Computed values

Crystal & System & Method & Remark & Result \\
\hline
monoclinic HfO$_{2}$ & Si-on-Hf substitution adjacent to a Sn-on-Hf substitution, charge -2 & r2SCAN & such values missed their lab check & defect-induced change in the 1s binding energy of one oxygen atom 1.3 Å from the center of the defect (initial-state model, relative to the perfect crystal) -0.02 eV; defect-induced change in the 1s binding energy of one oxygen atom 1.4 Å from the center of the defect (initial-state model, relative to the perfect crystal) -0.12 eV; defect-induced change in the 1s binding energy of one oxygen atom 2.4 Å from the center of the defect (initial-state model, relative to the perfect crystal) 0.15 eV; defect-induced change in the 1s binding energy of one oxygen atom 2.7 Å from the center of the defect (initial-state model, relative to the perfect crystal) -0.66 eV; defect-induced change in the 1s binding energy of one oxygen atom 2.8 Å from the center of the defect (initial-state model, relative to the perfect crystal) -0.58 eV; initial-state ΔE$_{B}$(O 1s), defective minus perfect crystal, for a single atom 3.0 Å from the defect centre (lower signed value of 2 site types there) -0.88 eV \\
low quartz (SiO$_{2}$) & C-on-Si substitution adjacent to a Ge-on-Si substitution, charge 0 & r2SCAN & such values missed their lab check & defect-induced change in the 1s binding energy of one oxygen atom 2.8 Å from the center of the defect (initial-state model, relative to the perfect crystal) 0.23 eV; defect-induced change in the 2p binding energy of one silicon atom 3.2 Å from the center of the defect (initial-state model, relative to the perfect crystal) 0.31 eV; defect-induced change in the 2p binding energy of one silicon atom 3.5 Å from the center of the defect (initial-state model, relative to the perfect crystal) 0.29 eV; defect-induced change in the 2p binding energy of one silicon atom 3.6 Å from the center of the defect (initial-state model, relative to the perfect crystal) -0.05 eV; defect-induced change in the 2p binding energy of one silicon atom 3.8 Å from the center of the defect (initial-state model, relative to the perfect crystal) 0.27 eV; defect-induced change in the 2p binding energy of one silicon atom 3.9 Å from the center of the defect (initial-state model, relative to the perfect crystal) 0.06 eV \\